{"compound": "yttrium fluoride", "space_group": "Cmcm", "method": "r2SCAN", "first-neighbor distance r(Y–F) [Å]": 2.30}
{"compound": "Bi3 Cl4 O4 Y1", "space_group": "Pmm2", "method": "r2SCAN+rVV10", "first-neighbor distance r(Bi–O) [Å]": 2.26, "first-neighbor distance r(Y–O) [Å]": 2.30, "first-neighbor distance r(Y–Cl) [Å]": 2.90, "first-neighbor distance r(Bi–Cl) [Å]": 3.05}
{"compound": "Cl6 Cs2 Hg1 Nb1", "space_group": "C2/m", "method": "r2SCAN+rVV10", "first-neighbor distance r(Nb–Cl) [Å]": 2.42, "first-neighbor distance r(Hg–Cl) [Å]": 3.47, "first-neighbor distance r(Cs–Cl) [Å]": 3.54}
{"compound": "Rb2SnS3", "space_group": "P-1", "method": "r2SCAN+rVV10", "first-neighbor distance r(Sn–S) [Å]": 2.34, "first-neighbor distance r(Rb–S) [Å]": 3.26}
{"compound": "Ba6 Ga1 Ge2", "space_group": "Immm", "method": "r2SCAN", "nearest-neighbour Ge–Ge distance [Å]": 2.57, "first-neighbor distance r(Ba–Ge) [Å]": 3.29, "first-neighbor distance r(Ba–Ga) [Å]": 3.60}
{"compound": "I4 Np1 Rb1", "space_group": "P1̄", "method": "r2SCAN+rVV10", "first-neighbor distance r(Np–I) [Å]": 3.05, "first-neighbor distance r(Rb–I) [Å]": 3.54}
{"compound": "KTP-type KSnO(PO₄)", "method": "r2SCAN", "first-neighbor distance r(P–O) [Å]": 1.53, "first-neighbor distance r(Sn–O) [Å]": 1.97, "first-neighbor distance r(K–O) [Å]": 2.63}
{"compound": "Mn3FeNb8O24", "space_group": "P2", "method": "r2SCAN+U", "first-neighbor distance r(Nb–O) [Å]": 1.80, "first-neighbor distance r(Fe–O) [Å]": 2.12, "first-neighbor distance r(Mn–O) [Å]": 2.14}